Computed values

crystal	space group	functional	result
Rb<sub>2</sub>CdPdCl<sub>6</sub>	Fm-3m	r²SCAN+rVV10	E<sub>compound</sub> − E<sub>competing</sub> phases 52 meV/atom
Na<sub>2</sub>CdO<sub>2</sub>	Pbcn	DFT-HSE06	atomic volume 14.7 Å^3/atom
Li<sub>2</sub>SrMgF<sub>6</sub>	P1	DFT-HSE06	calculated smallest direct band-gap energy E<sub>g</sub>,dir 9.04 eV; volumetric mass density 3.08 g/cm³; E<sub>compound</sub> − E<sub>competing</sub> phases 59 meV/atom
GdMg<sub>3</sub>Rh<sub>5</sub>B	P2/m	DFT-r2SCAN	volumetric mass density 8.34 g/cm³; E<sub>compound</sub> − E<sub>competing</sub> phases 71 meV/atom; cohesive energy of the solid 4.80 eV/atom; density of states at the Fermi level 0.39 per eV per atom